amorphous InGaZnO4 surface model (OH coverage = 6.9 nm⁻²), band of the rock of CH3 bonded to C (mixed with the rock of CH2 bonded to C and O; the highest in wavenumber of 3 such; 3 modes per cell) at the reacting site after the step O-H* + Si(OEt)4 → O-Si(OEt)3* + EtOH, 1.2 nm² cell by r2SCAN+rVV10 (remark: such values missed their lab check in r2SCAN+rVV10; one small patch, and a learned potential made the glass; the product may have lower forms) -> harmonic wave number of the lowest-energy mode in the band 1177 cm-1, harmonic frequency ω of the band's highest-frequency mode 1188 cm-1
Ru(0001)-(2×2)-O (hcp hollow, 1/4 ML), band of the bend of CH bonded to two C and Pt (the 4th highest in wavenumber of 5 such; 3 modes per cell) at the reacting site after the step Pt(MeCp)Me3 → C9H15Pt* + H* (Pt(MeCp)Me3 dissociates at a C-H bond of the ring's methyl), 1.0 nm² cell by r2SCAN+rVV10 (remark: such values missed their lab check in r2SCAN+rVV10; the product may have lower forms) -> harmonic wave number of the lowest-energy mode in the band 900 cm-1, harmonic frequency ω of the band's highest-frequency mode 916 cm-1